## WSnO5 in Pm
PBEsol results
remark: doubtful
hole effective mass (harmonic mean over directions): 3.044 m0

## Al6As5P in Cm
PET-OMat-S (machine-learned potential) results
bulk modulus B_0: 70 GPa